At the r2SCAN+rVV10 level, H2O adsorbed on a full inhibitor layer of (dimethylamino)dimethyl(octyl)silane (bound by SiMe2(nOct)(NMe2) + H* → SiC10H23* + C2H7N; 2.8 per nm²) on amorphous SiO₂ surface bearing 4.1 OH groups per nm² (supercell area of 1.45 nm²) (remark: one patch of a glass that a learned potential made; the reference surface relaxed to a lower form; the slab has a lower form) shows a shift in the slab cell's dipole moment caused by adsorption (positive end towards vacuum counted as positive) of -0.17 e Å, a zero-point energy (ZPE) contribution to the adsorption energy of 0.07 eV and an entropy change upon adsorption within the harmonic approximation, T = 250 °C, p = 1 bar of -122 J/(mol K). At the r2SCAN+rVV10 level, diethylzinc adsorbed on amorphous HfO₂ surface bearing 6.7 OH groups per nm² (supercell area of 1.19 nm²) (remark: one patch of a glass that a learned potential made) shows a shift in the slab cell's dipole moment caused by adsorption (positive end towards vacuum counted as positive) of -0.24 e Å, a zero-point energy (ZPE) contribution to the adsorption energy of 0.01 eV and an entropy change upon adsorption within the harmonic approximation, T = 250 °C, p = 1 bar of -174 J/(mol K). At the r2SCAN+rVV10 level, H2O adsorbed on a full inhibitor layer of isopropanol (bound by iPrOH → C3H7O* + ½ H2; 3.8 per nm²) on bare ruthenium(0001) (supercell area of 1.57 nm²) (remark: includes a rearrangement of the surface) shows a shift in the slab cell's dipole moment caused by adsorption (positive end towards vacuum counted as positive) of -0.13 e Å, a work function change upon adsorption of 0.14 eV, a zero-point energy (ZPE) contribution to the adsorption energy of 0.07 eV and an entropy change upon adsorption within the harmonic approximation, T = 250 °C, p = 1 bar of -161 J/(mol K).